Simulation summary

* corundum (alumina), zinc replacing aluminum paired with yttrium replacing aluminum, lowest-energy structure taken separately for each charge: r2SCAN (remark: the supercell may bias an open shell's anisotropy; not checked against measurements) rate of change of the formation energy with equibiaxial tensile strain in (001), charge +1, Fermi level at the top of the valence band -460 meV/%, dE_f/dε for uniaxial stress ∥ [100] (ε > 0 in tension, q = +1, E_F = E_VBM, min. over orientations) -176 meV/%, maximum strain derivative of the defect formation energy over orientations, uniaxial tension along [100], charge state +1, Fermi level at the VBM -146 meV/%